Calculated properties

Crystal	Space group	Method	Ti 3d electron count per atom (filled states)	Occupied Ti 3d band center relative to the Fermi level [eV]	Rh 4d electron count per atom (filled states)	Occupied Rh 4d band center relative to the Fermi level [eV]	Au 5d electron count per atom (filled states)	Occupied Au 5d band center relative to the Fermi level [eV]
Ti3Rh4Au	P4/mmm	r2SCAN meta-GGA	2.7	-2.99	8.3	-3.27	9.6	-4.97